transition-state theory on rev-vdW-DF2//r²SCAN+rVV10 predicts that MoCl5 adsorbed on a full inhibitor layer of aniline (bound by aniline → C6H6N* + ½ H2; 3.9 per nm²) on clean Cu(100) surface (surface cell area 1.01 nm²) (remark: not checked against measurements; it binds more strongly between the inhibitors; rates may be too high at low temperature; the adsorbed precursor is ionized, so this holds only at about one per cell; with estimated vibrations) has an Arrhenius E_des for intact molecular desorption at 400 °C of 0.86 eV, a log10(k_des/s⁻¹) for molecular desorption at 250 °C of 8.5, a log10(k_des/s⁻¹) for molecular desorption at 400 °C of 10.4 and a log10(k_des/s⁻¹) for molecular desorption at 550 °C of 11.6.
RPBE//r²SCAN+rVV10 gives the reaction RuCpEt(CO)2 → Ru(C5H5)(CO)2* + Et* (RuCpEt(CO)2 = dicarbonyl(cyclopentadienyl)(ethyl)ruthenium) on bare TiN(100) (1.16 nm² cell) (remark: not checked against measurements) an adsorbed-product state energy with respect to the isolated reactants (with annealing of the surface) of -0.09 eV.
transition-state theory on r²SCAN+rVV10 gives the reaction Mo(PhEt)2 → Mo(PhEt)* + PhEt (Mo(PhEt)2 = bis(ethylbenzene)molybdenum) on NH2/OH/NH-terminated amorphous Si2N2O (1.7, 3.4 and 3.4 groups/nm², respectively) (10 Pa gas pressure, 1.18 nm² cell) (remark: this method missed its lab check on sticking probabilities; a lower path may exist; a spin crossing wasn't calculated; a structure isn't fully relaxed; crowded by its periodic images; its edge-sharing tetrahedra may be unusually reactive; one patch of a glass that a learned potential made; the products lie above the transition state; the saddle may be that of another motion; the slab has a lower form; with estimated vibrations) a log10(A / s⁻¹) for the reaction from the adsorbed state at 250 °C of 12.0 and a log k (base 10, k in s⁻¹) for the surface reaction from the adsorbed state at 250 °C of -15.8.
optB88-vdW//r²SCAN+rVV10 gives H2 adsorbed on amorphous Al2O3 with 7.2 OH per nm², carrying the product of O-H* + Mo(PhEt)2 → O-Mo(PhEt)(PhEt·H)* (2.22 nm² cell) (remark: not checked against measurements; one patch of a glass that a learned potential made; the slab has a lower form) a molecular E_ads, negative for exothermic adsorption of -0.08 eV.
r²SCAN+rVV10 predicts that bis(cyclopentadienyl)nickel adsorbed on a full inhibitor layer of (dimethylamino)trimethylsilane (bound by SiMe3(NMe2) → SiC5H14N* + ½ H2; 1.9 per nm²) on bare Ru(0001) (1.57 nm² cell) (remark: not checked against measurements) has a molecular E_ads, negative for exothermic adsorption of -0.52 eV.
transition-state theory on optB88-vdW//r²SCAN+rVV10 gives the reaction Hf(MeCp)2Me2 → Hf(MeCp)Me2* + MeCp* (Hf(MeCp)2Me2 = dimethylbis(methylcyclopentadienyl)hafnium) at a full inhibitor layer of acetic acid (bound by AcOH → C2H3O2* + ½ H2; 7.4 per nm²) on clean W(110) surface (10 Pa gas pressure, 1.48 nm² cell) (remark: not checked against measurements; a surface atom is drawn up, over an unknown barrier; from a constrained structure, not a true saddle; its electronic state is in doubt; the final products' energy is unknown; the inhibitors move aside, over an unknown barrier; with estimated vibrations) a log10 of net reaction events per site per second at 150 °C, disregarding competing reactions of -104.2, a log10 of net reaction events per site per second at 250 °C, disregarding competing reactions of -84.9 and a log10 of net reaction events per site per second at 350 °C, disregarding competing reactions of -71.8.
transition-state theory on r²SCAN+rVV10 predicts that the reaction Si(OH)(OtBu)3 → Si(OtBu)3* + OH* (Si(OH)(OtBu)3 = tris(tert-butoxy)(hydroxy)silane) at a full inhibitor layer of aniline (bound by aniline → C6H6N* + ½ H2; 2.6 per nm²) on clean Mo(110) surface (10 Pa gas pressure, 1.54 nm² cell) (remark: not checked against measurements; an unconfirmed saddle; the inhibitors move aside, over an unknown barrier; with estimated vibrations) has a log10(A / s⁻¹) for the reaction from the adsorbed state at 250 °C of 12.2 and a log k (base 10, k in s⁻¹) for the surface reaction from the adsorbed state at 250 °C of -18.5.
optB88-vdW//r²SCAN+rVV10 gives the reaction Ru(C6H6)(chd·H)* + H2 → Ru(chd·H)(H2)* + C6H6 (with the co-reactant's H-H bond parted) on amorphous HfO2 with 6.7 OH per nm² after the reaction O-H* + Ru(C6H6)(chd) → O-Ru(C6H6)(chd·H)* (surface cell area 1.19 nm²) (remark: not checked against measurements; a lower path may exist; a structure isn't fully relaxed; one patch of a glass that a learned potential made; the saddle may be that of another motion) an E_a from the adsorbed state of 1.35 eV and an apparent barrier (transition state vs. separated reactants) of 1.19 eV.
transition-state theory on rev-vdW-DF2//r²SCAN+rVV10 predicts that the reaction O-H* + Hf(NEtMe)4 → O-Hf(NEtMe)3* + HNEtMe (Hf(NEtMe)4 = tetrakis(ethylmethylamido)hafnium) on amorphous InGaZnO4 with 6.9 OH/nm² (10 Pa gas pressure, 2.33 nm² cell) (remark: not checked against measurements; one patch of a glass that a learned potential made; other bonds change too; the slab has a lower form) has an Arrhenius-form activation energy for release of the gaseous product from the surface at 250 °C of 0.81 eV and a decadic logarithm of the rate constant for release of the gaseous product from the surface in s⁻¹ at 250 °C of 10.4.
transition-state theory on optB88-vdW//r²SCAN+rVV10 gives bis(ethylcyclopentadienyl)ruthenium adsorbed on bare Ta(110) (1.23 nm² cell, gas at 10 Pa) (remark: not checked against measurements; the adsorbed molecule has a nearly broken bond) a log10 θ_eq of the intact molecule at 250 °C, neglecting reactions of 0.0.
r²SCAN+rVV10 predicts that the reaction Si-H* + RuCp2 → Si-Ru(C5H5)* + CpH (RuCp2 = bis(cyclopentadienyl)ruthenium) on α-cristobalite SiO2(101) surface with 4.9 Si-H groups per nm² (surface cell area 1.63 nm²) has a length of the new Ru-Si bond in the product of 2.32 Å.
r²SCAN+rVV10 gives RuO4 adsorbed on bare TiC(100) (1.21 nm² cell) (remark: not checked against measurements; a structure isn't fully relaxed) a molecular E_ads, negative for exothermic adsorption of -4.41 eV.
transition-state theory on optB88-vdW//r²SCAN+rVV10 gives H2 adsorbed on disordered RuO2 layer on Ru(0001), with 3.8 OH per nm² (a model of ruthenium's native oxide), carrying the product of MoCl5 → MoCl4* + Cl* (1.57 nm² cell, gas at 10 Pa) (remark: not checked against measurements; a structure isn't fully relaxed; its electronic state is in doubt; one patch of a glass that a learned potential made; the precursor's own reaction is doubtful) a log10 θ_eq of the intact molecule at 250 °C, neglecting reactions of -7.6.
rev-vdW-DF2//r²SCAN+rVV10 predicts that tricarbonyl(trimethylenemethane)ruthenium adsorbed on a full inhibitor layer of aniline (bound by aniline + OH* → C6H6N* + H2O; 3.6 per nm²) on wurtzite CoO(0001) with 5.7 bridging OH per nm² (a model of cobalt's native oxide) (1.40 nm² cell) (remark: not checked against measurements; this method nearly closes the oxide's gap) has a molecular E_ads, negative for exothermic adsorption of -0.56 eV.
transition-state theory on HSE06-D3(BJ)//r²SCAN+rVV10 predicts that the reaction [C2H5O]* + HfCl4 → Cl* + [C2H5O]HfCl3 at a full inhibitor layer of ethanol (bound by EtOH + OH* → C2H5O* + H2O; 3.4 per nm²), less one molecule per cell, on Mo native oxide, modeled as a-MoO3 with 4.1 OH/nm² (10 Pa gas pressure, 1.46 nm² cell) (remark: not checked against measurements; no saddle was found; one patch of a glass that a learned potential made; the products lie above the transition state; with estimated vibrations) has a log10 of the forward turnover frequency in s⁻¹ at 250 °C, neglecting the reverse reaction of 4.1.
transition-state theory on rev-vdW-DF2//r²SCAN+rVV10 gives the reaction GeCl4 → GeCl3* + Cl* (opening one of the surface's Si-Ge bonds) on H/Si0.5Ge0.5(100)-(2×1) (two H per dimer, one on each atom) (10 Pa gas pressure, 1.22 nm² cell) (remark: this method missed its lab check on sticking probabilities; a lower path may exist; an upper limit; one random arrangement of the alloy; other bonds change too; the product can fall back, so it assumes a further step that takes 1 s; the product may have a lower form; with estimated vibrations) a log10 of net reaction events per site per second at 150 °C, disregarding competing reactions of -14.8, a log10 of net reaction events per site per second at 250 °C, disregarding competing reactions of -14.4, a log10 of net reaction events per site per second at 350 °C, disregarding competing reactions of -14.0 and a log10 of net reaction events per site per second at 450 °C, disregarding competing reactions of -13.8.
transition-state theory on rev-vdW-DF2//r²SCAN+rVV10 predicts that the reaction Ru(EtCp)* + H2 → RuH* + EtCpH on amorphous WO3 with 4.1 OH per nm² (a model of tungsten's native oxide), carrying the product of O-H* + Ru(EtCp)(dmpd) → O-Ru(EtCp)* + Hdmpd (10 Pa gas pressure, 1.46 nm² cell) (remark: not checked against measurements; a lower path may exist; one patch of a glass that a learned potential made; the precursor's own reaction is doubtful; with estimated vibrations) has an Arrhenius activation energy referenced to the adsorbed state at 250 °C of 1.06 eV, a log k (base 10, k in s⁻¹) for the surface reaction from the adsorbed state at 250 °C of 2.9, a log10(k_−1/s⁻¹) for the reverse step at 250 °C of 7.7 and a log10 of the forward turnover frequency in s⁻¹ at 250 °C, neglecting the reverse reaction of -4.7.
transition-state theory on rev-vdW-DF2//r²SCAN+rVV10 predicts that MoO2Cl2 adsorbed on a full inhibitor layer of (dimethylamino)trimethylsilane (bound by SiMe3(NMe2) → SiC5H14N* + ½ H2; 1.9 per nm²), less one molecule per cell, on clean Ir(111) surface (10 Pa gas pressure, 1.59 nm² cell) (remark: not checked against measurements; with estimated vibrations) has a log10 θ_eq of the intact molecule at 400 °C, neglecting reactions of 0.0.
transition-state theory on r²SCAN+rVV10 predicts that the reaction Ru(tmm)(CO)3 → Ru(CO)3* + tmm* (Ru(tmm)(CO)3 = tricarbonyl(trimethylenemethane)ruthenium) on clean NiAl(110) (10 Pa gas pressure, 0.92 nm² cell) (remark: this method missed its lab check on sticking probabilities; a higher saddle may lie on the way; the adsorbed molecule has a nearly broken bond; the saddle covers only part of the step; the saddle may be that of another motion) has a log10(A / s⁻¹) for the reaction from the adsorbed state at 250 °C of 15.0 and a log k (base 10, k in s⁻¹) for the surface reaction from the adsorbed state at 250 °C of 7.9.
transition-state theory on r²SCAN+rVV10 (no better than guessing on published processes) gives the initial uptake of HfCl4 with no inhibitor on Si0.5Ge0.5(100), with OH on each dimer's Si and H on its Ge, on alternate sides of the row versus amorphous SiO2 with 4.1 OH per nm² (at 10 Pa precursor) (remark: this method missed its lab check on sticking probabilities; first steps on ideal surfaces, not a film's selectivity; one patch of a glass that a learned potential made; the slab has a lower form; this approach missed its lab check on selectivity) a log10 uptake-rate selectivity of hydroxylated SiGe over SiO2 at 150 °C of 0.0, a log10 uptake-rate selectivity of hydroxylated SiGe over SiO2 at 250 °C of -0.1 and a log10 uptake-rate selectivity of hydroxylated SiGe over SiO2 at 350 °C of -0.5.
transition-state theory on rev-vdW-DF2//r²SCAN+rVV10 (no better than guessing on published processes) gives the initial uptake of Ge2H6 with no inhibitor on bare Ge(100), with buckled dimers (p(2×2)) versus amorphous SiO2 with 4.1 OH per nm² (precursor at 10 Pa) (remark: this method missed its lab check on sticking probabilities; first steps on ideal surfaces, not a film's selectivity; one patch of a glass that a learned potential made; the slab has a lower form; this approach missed its lab check on selectivity; uptake on bare Ge is rough) a log10 S at 400 °C (S being the uptake rate on bare Ge divided by that on SiO2) of 7.8.
r²SCAN+rVV10 predicts that the reaction Ru(chd)(CO)3 → C9H7O3Ru* + H* (by C-H scission, on the surface's metal atoms; Ru(chd)(CO)3 = tricarbonyl(1,3-cyclohexadiene)ruthenium) on bare TaN(100), cubic phase, distorted (surface cell area 1.54 nm²) (remark: a structure isn't fully relaxed; other bonds change too; the ideal slab's distortion is peculiar to this cell) has a d_TS(C–H) of the bond cleaved in the reaction of 1.63 Å, a TS imaginary frequency (lower bound) of 958 cm^-1 and a zero-point energy correction to the transition-state energy relative to the separated reactants of -0.25 eV.
transition-state theory on r²SCAN+rVV10 predicts that MoCl5 adsorbed on a full inhibitor layer of butylphosphonic acid (bound by BuPO3H2 → PC4H10O3* + ½ H2; 4.8 per nm²) on clean Pt(111) surface (10 Pa gas pressure, 1.67 nm² cell) (remark: not checked against measurements; with estimated vibrations) has a log10 θ_eq of the intact molecule at 400 °C, neglecting reactions of -6.9.
HSE06-D3(BJ)//r²SCAN+rVV10 predicts that the reaction Ru(cymene)(chd·H)* + H2 → RuH(cymene)* + chd·H2 on AlN(0001), with NH2 on three in four of the top Al atoms and NH3 on the rest, carrying the product of N-H* + Ru(cymene)(chd) → N-Ru(cymene)(chd·H)* (surface cell area 1.00 nm²) (remark: not checked against measurements; the polar slab has an unscreened field; the precursor's own reaction is doubtful) has a reaction energy from the separated reactants to the adsorbed products of -1.26 eV, an overall reaction energy, separated reactants to separated products of -0.46 eV, a reaction energy from the separated reactants to the separated products, with the surface annealed of -0.67 eV and a product desorption energy of 0.80 eV.
transition-state theory on HSE06-D3(BJ)//r²SCAN+rVV10 predicts that the reaction Si-H* + RuO4 → Si-(RuO4·H)* on (110) face of silicon in which every outermost atom carries one hydrogen atom (10 Pa gas pressure, 1.25 nm² cell) (remark: r2SCAN+rVV10 missed its lab check on sticking probabilities; a lower path may exist; a lower, reacted state exists; an electron probably moves on adsorption) has a log10 of net reaction events per site per second at 150 °C, disregarding competing reactions of 3.0, a log10 of net reaction events per site per second at 250 °C, disregarding competing reactions of 2.6, a log10 of net reaction events per site per second at 350 °C, disregarding competing reactions of 2.4 and a log10 of net reaction events per site per second at 450 °C, disregarding competing reactions of 2.2.